Computed values

## free-standing (001) slab of polar orthorhombic (Pca21) HfO2 with 4 cation layers, polar axis c, in-plane lattice relaxed, with areas as cut, bare, faces named by its polarization as cut
r2SCAN+rVV10 results
remark: not checked against measurements; the film left that phase as it relaxed, and what it became depends on the search
excess energy per surface area (mean of both faces, relative to the crystal): 1.478 J/m²
energy relative to the bulk monoclinic (P21/c) phase: 649.1 meV per cation
vacuum level at the polarization's positive face minus that at its negative face: 0.00 eV

## vacuum-separated ZrO2 (001) slab containing 6 cation planes and constructed from the nonpolar orthorhombic structure (space group Pbcn), indexed on a 5.0 × 5.6 × 5.2 Å cell, bare
r2SCAN+rVV10 results
remark: not checked against measurements; the Pbcn crystal isn't quite a minimum; the film left that phase as it relaxed, and what it became depends on the search
excess energy per surface area (mean of both faces, relative to the crystal): 1.722 J/m²
energy relative to the bulk monoclinic (P21/c) phase: 648.3 meV per cation
magnitude of the difference between its faces' vacuum levels: 0.00 eV

## a free-standing (111) film of 5 cation layers cut from polar orthorhombic (Pca21) Hf0.5Zr0.5O2, polar axis c, Hf and Zr in alternate planes, with 6 H2O taken up on each face per 45 Å² cell
r2SCAN+rVV10 results
remark: not checked against measurements; includes the effect of the field from its faces' net charge
excess energy per surface area (mean of both faces, relative to the crystal and free H2O at 0 K): -0.694 J/m²
energy relative to the bulk monoclinic (P21/c) phase and free H2O at 0 K: -157.9 meV per cation